formula  symmetry  functional  remark  total-energy difference E − E_P4/mmm [meV/atom]
WMo  R-3m  PBEsol  doubtful: it includes the strain energy of another functional's geometry  406.1
NbTiO4  P21/c  PBE+U  doubtful: it includes the strain energy of another functional's geometry  -178.9
Ca2ZrTiO6  P4mm  SevenNet-0 (machine-learned potential)  doubtful: it relaxed to a cell whose proportions differ from the given one's by over 8%  -70.15
AlAg  R-3m  PBEsol  doubtful: it includes the strain energy of another functional's geometry  -42.18